DFT results

* Sc2Sn2O7 (Fd-3m), neutral Sc interstitial, 44-atom cell: PBEsol (remark: doubtful) calculated widest gap in the density of states around EF 1.333 eV
* ZnI₂O₆ (P3), neutral iodine vacancy defect (site 2 of 2), calculated in a cell of 27 atoms: HSEsol calculated HOMO-LUMO energy gap ΔEHL 0.000 eV, total spin moment per cell 1 μB, maximum atom-resolved spin moment 0.114 μB